| Formula | Case | Method | Remark | Magnitude of the doping-induced change in the vacuum-level step [eV] |
|---|---|---|---|---|
| t-ZrO2 (101) slab in vacuum (P42/nmc, 6 cation layers) | a × b × c = 3.6 × 3.6 × 5.2 Å for indexing, 2 H2O on each face, 2 Y_Zr and 1 V_O in a 45 Å² surface cell, dopants in the central cation layers | LDA on r²SCAN+rVV10 geometries | not checked against measurements; sensitive to the arrangement of H | 0.33 |
| a free-standing (101) film of 6 cation layers cut from tetragonal (P42/nmc) ZrO2 | indexed on a 3.6 × 3.6 × 5.2 Å cell, with 2 H2O taken up on each face, doped with 1 Si for Zr per 45 Å² cell, dopants in the middle layers | r²SCAN+rVV10 | not checked against measurements; sensitive to the arrangement of H | 0.00 |